## reaction Ir(C2H4)2(Cp)* + H* → Ir(C2H4)2* + CpH* on Ir(211)
RPBE//rev-vdW-DF2 results
remark: an adsorbate's ring lies on the surface, and has nearly left its metal; a lower path, on which other bonds change too, may exist; the path's real top is probably higher; only an estimate, as no saddle converged
activation barrier with respect to the separately adsorbed reactants: 1.54 eV

## the reaction Rh(MeCp)(chd)* + H* → Rh(chd)* + MeCpH* on Rh(211), MeCpH: 1-methylcyclopentadiene, chd: 1,3-cyclohexadiene
r²SCAN+rVV10//rev-vdW-DF2 results
remark: the same calculation in rev-vdW-DF2 missed its lab check; an adsorbate's ring lies on the surface, and has nearly left its metal; the saddle is only one stage's, and another may be higher; a lower path, on which other bonds change too, may exist; DFT didn't follow the whole path; the slab's lower magnetic state isn't used
activation barrier with respect to the separately adsorbed reactants: 1.13 eV

## RuF5* + AlCl3* → AlCl3F* + RuF4* on RuAl(110) (Al/Ru termination)
r²SCAN+rVV10//rev-vdW-DF2 results
remark: the same calculation in rev-vdW-DF2 missed its lab check; the path may rise further; only an estimate, as no saddle converged; the slab's lower magnetic state isn't used; further bonds break past the saddle; the top lies below the separated reactants or products
activation barrier with respect to the separately adsorbed reactants: -0.02 eV

## elementary step Mo(CO)6* + O* ⟶ Mo(CO)5* + CO2* on O-precovered Mo(321) at 10.8 O per nm², supercell area of 1.67 nm²
RPBE//rev-vdW-DF2 results
remark: an adsorbed state may be short-lived; the barrier may be too high, as the path starts above the reactants' lowest state
activation barrier with respect to the separately adsorbed reactants: 4.87 eV

## reaction Al(CH3)* + H* → Al* + CH4* on Al-terminated D023-ZrAl3(110)
rev-vdW-DF2 results
remark: this method missed its lab check
activation barrier with respect to the separately adsorbed reactants: 1.88 eV

## reaction Ni(tmeda)Cl2* + Al* → Ni(tmeda)Cl* + AlCl* on Al/Ni-terminated NiAl(110) precovered with 12.2 Al per nm², 1.64 nm² cell, tmeda: tetramethylethylenediamine
r²SCAN+rVV10//rev-vdW-DF2 results
remark: the same calculation in rev-vdW-DF2 missed its lab check on clean surfaces' barriers; an adsorbed state may be short-lived; it may split as it lands; the surface itself rearranges
activation barrier with respect to the separately adsorbed reactants: 0.52 eV